First-principles data

Crystal, Symmetry, System, Method, Result
SrCaAgSb, F4̄3m, 121Sb Mössbauer spectrum, r2SCAN+rVV10, "δ_IS (Sb, rel. to InSb) 0.71 mm/s; eQV_zz(Sb) 0.00 mm/s"
CdSb₂O₆, P3̄1m, 121Sb Mössbauer spectrum, r2SCAN, "δ_IS (Sb, rel. to InSb) 7.97 mm/s; eQV_zz(Sb) -2.46 mm/s; EFG tensor eigenvalue V_zz for Sb 5.61 ×10²¹ V/m²; η of the EFG at Sb 0.00"